{"compound": "ordered Na0.5Rb0.5Te0.5Se0.5", "space_group": "P3m1", "method": "HSE06", "calculated smallest direct gap [eV]": 1.812}
{"compound": "MgPd2Ag3", "space_group": "P6/mmm", "method": "r2SCAN", "remark": "without LO-TO splitting", "highest zone-center phonon [cm-1]": 284}
{"compound": "BeMg3Te4", "space_group": "Cm", "method": "PBEsol", "static dielectric constant": 9}
{"compound": "magnesium dititanate (MgTi2O5)", "space_group": "Cmcm", "system": "on the lattice of MgHf2O5", "method": "HISS", "calculated smallest direct gap [eV]": 4.895, "lab value": "unstrained MgTi2O5 (Cmcm): band gap = 3.6 eV (298 K)"}
{"compound": "Ta2Al", "space_group": "P63/mmc", "method": "HSE06", "lowest optical phonon at the zone centre (negative if imaginary) [cm⁻¹]": 54.83}
{"compound": "MnFe2Sn3", "space_group": "Cmmm", "method": "AM05", "magnetic moment [μB/atom]": 1.0}
{"compound": "Ta5VPd4", "space_group": "Cmmm", "method": "PBEsol", "remark": "doubtful: it relaxed to a cell whose proportions differ from the given one's by over 8%", "longitudinal speed of sound in a polycrystal [km/s]": 4.584, "transverse speed of sound in a polycrystal [km/s]": 2.127, "elastic Debye temperature [K]": 283.4}
{"compound": "VFeCoSn", "space_group": "F-43m", "method": "r2SCAN", "remark": "doubtful", "density of states within about 0.2 eV of the Fermi level [states/eV per atom]": 0.572, "mean Fermi velocity [10⁵ m/s]": 2.235, "spin polarisation near the Fermi level [%]": -10.58, "largest spin moment on one atom [μB]": 1.843}
{"compound": "Ti2V3Mn", "space_group": "R-3m", "method": "r2SCAN", "volume [Å³/atom]": 14}
{"compound": "LiBeAs", "space_group": "P4/nmm", "method": "r2SCAN", "formation energy [eV/atom]": -0.6}
{"compound": "SnB2TiO6", "space_group": "R-3", "method": "HSE06", "calculated smallest direct gap [eV]": 3.429}
{"compound": "La2BiSb", "space_group": "P4/mmm", "method": "r2SCAN", "formation energy [eV/atom]": -1.4}
{"compound": "GaO", "space_group": "Immm", "method": "HSE06", "calculated smallest direct gap [eV]": 3.074}
{"compound": "ordered Sn0.25Si0.75O2", "space_group": "C2/m", "method": "PBEsol", "volume [Å³/atom]": 9}
{"compound": "ordered Mg0.4Cd0.4Hg0.2Te", "space_group": "Imm2", "system": "-1.6% biaxial strain in the (100) plane", "method": "r2SCAN", "calculated smallest direct gap [eV]": 1.423}
{"compound": "La3YCo4", "space_group": "Imm2", "method": "PBEsol", "volume [Å³/atom]": 21}